Simulation summary

1. GaInS2, sheet, in the unit cell of InGaSe2: HSE06@PBE calculated minimum direct band gap 2.120 eV
2. Ge2Os2Th (space group I4/mmm): r2SCAN meta-GGA bulk modulus K 178 GPa